DFT results

AlTiN2 (space group I41/amd, no. 141), P bound to the Al vacancy, P coordinated to 3 N, one Ti atom shifted from its own site onto the Al sublattice / DFT-r2SCAN / shortest P-N distance: 1.76 Å / distance of P from the nearest ideal Ti site (a vacated one): 0.39 Å
gaseous P(NEt2)2(OH), name: bis(diethylamino)(hydroxy)phosphine / ωB97X-D3(BJ) / shortest P-N distance (center to ligand): 1.672 Å / longest P-N distance (center to ligand): 1.709 Å / P-O distance: 1.665 Å / N-P-N angle: 100 degrees / smallest N-P-O angle: 94 degrees / largest N-P-O angle: 105 degrees